## Ag-Cu compound AgCu in P3m1, trigonal, (11-20)-oriented surface, 6.9 Å thin film
LDA results
electronic DOS in a window of about ±0.2 eV centered on the Fermi energy: 0.289 states/eV per atom

## BaZrTe6 in Amm2, sheet, 1 layer
r²SCAN results
electronic DOS in a window of about ±0.2 eV centered on the Fermi energy: 0.346 states/eV per atom

## CN2VW2(010) surface in Amm2, orthorhombic, 5.7 Å thin film
r2SCAN+rVV10 results
electronic DOS in a window of about ±0.2 eV centered on the Fermi energy: 0.578 states/eV per atom

## GeSiTi2(110) surface in P2/m, monoclinic, 4.5 Å thin film
GGA-PBE results
electronic DOS in a window of about ±0.2 eV centered on the Fermi energy: 0.738 states/eV per atom

## TiTaO4 in Cmmm, (010) surface, 13.5 Å film
r2SCAN+rVV10 results
electronic DOS in a window of about ±0.2 eV centered on the Fermi energy: 0.343 states/eV per atom
spin polarisation near the Fermi level: 80.38 %
maximum local spin moment: 0.623 μ_B

## γ-TiCu in P4/nmm, (001) surface, 17.5 Å film
rev-vdW-DF2 results
electronic DOS in a window of about ±0.2 eV centered on the Fermi energy: 0.953 states/eV per atom

## half-Heusler BiLuPt(110) surface in F-43m, cubic, 9.4 Å thin film
GGA-PBE results
remark: doubtful
electronic DOS in a window of about ±0.2 eV centered on the Fermi energy: 0.172 states/eV per atom

## Fe-Co compound Fe4Co in C2/c, monoclinic
r²SCAN results
electronic DOS in a window of about ±0.2 eV centered on the Fermi energy: 1.261 states/eV per atom

## palladium niobium sulfide PdNb2S6 in C2/m, monoclinic, free-standing 2D crystal, 2-layer
LDA results
electronic DOS in a window of about ±0.2 eV centered on the Fermi energy: 0.159 states/eV per atom

## β-diniobium nitride(11-20) surface in P-31m, trigonal, 5.2 Å thin film
LDA results
electronic DOS in a window of about ±0.2 eV centered on the Fermi energy: 0.860 states/eV per atom

## iridium platinum silicide IrPtSi2 in Pmc2_1, orthorhombic, (010)-oriented surface, 18.2 Å thin film
GGA-PBE results
electronic DOS in a window of about ±0.2 eV centered on the Fermi energy: 0.181 states/eV per atom

## tungsten molybdenum silicide WMoSi4 in C2/m, monoclinic, (100)-oriented surface, 15.7 Å thin film
GGA-PBE results
electronic DOS in a window of about ±0.2 eV centered on the Fermi energy: 0.311 states/eV per atom

## InGaNSb in P3m1, (11-20) surface, 5.8 Å film
GGA-PBEsol results
remark: doubtful
electronic DOS in a window of about ±0.2 eV centered on the Fermi energy: 0.078 states/eV per atom

## L12 Ni3Ti in Pm-3m, cubic
r2SCAN+rVV10 results
electronic DOS in a window of about ±0.2 eV centered on the Fermi energy: 0.388 states/eV per atom
Fermi velocity averaged over the Fermi surface: 2.160 10⁵ m/s

## niobium molybdenum selenide NbMoSe4 in Cm, monoclinic, free-standing 2D crystal, 2-layer
PBE+D3(BJ) results
electronic DOS in a window of about ±0.2 eV centered on the Fermi energy: 0.644 states/eV per atom

## dinickel boride(101) surface in I4/mcm, tetragonal, 4.9 Å thin film
GGA-PBE results
remark: doubtful
electronic DOS in a window of about ±0.2 eV centered on the Fermi energy: 0.553 states/eV per atom

## tantalum molybdenum nitride TaMoN in P4/nmm, tetragonal, (100)-oriented surface, 7.7 Å thin film
GGA-PBE results
electronic DOS in a window of about ±0.2 eV centered on the Fermi energy: 0.639 states/eV per atom

## CoGeIrSi(100) surface in P2_1, monoclinic, 13.9 Å thin film
GGA-PBEsol results
electronic DOS in a window of about ±0.2 eV centered on the Fermi energy: 0.696 states/eV per atom

## zirconium tantalum carbide ZrTaC2 in R-3m, rhombohedral, (10-10)-oriented surface, 3.7 Å thin film
GGA-PBE results
electronic DOS in a window of about ±0.2 eV centered on the Fermi energy: 0.353 states/eV per atom

## lithium iron arsenide(100) surface in P4/nmm, tetragonal, 7.5 Å thin film
GGA-PBE results
remark: doubtful
electronic DOS in a window of about ±0.2 eV centered on the Fermi energy: 1.129 states/eV per atom

## titanium aluminum iodide Ti5AlI2 in I4/mmm, tetragonal, free-standing 2D crystal, 1 monolayer
PBE+D3(BJ) results
electronic DOS in a window of about ±0.2 eV centered on the Fermi energy: 1.019 states/eV per atom

## Hf-Ag compound Hf2Ag in I4/mmm, tetragonal
GGA-PBE results
electronic DOS in a window of about ±0.2 eV centered on the Fermi energy: 0.423 states/eV per atom
Fermi velocity averaged over the Fermi surface: 4.559 10⁵ m/s

## Zr-Al compound Zr3Al, (111)-oriented slab, around 8 angstroms thick, outermost aluminum swapped out for cadmium
GGA-PBE results
electronic DOS in a window of about ±0.2 eV centered on the Fermi energy: 1.455 states/eV per atom

## Ti3MoN2 in Imm2, (010) surface, 4.1 Å film
GGA-PBEsol results
electronic DOS in a window of about ±0.2 eV centered on the Fermi energy: 0.974 states/eV per atom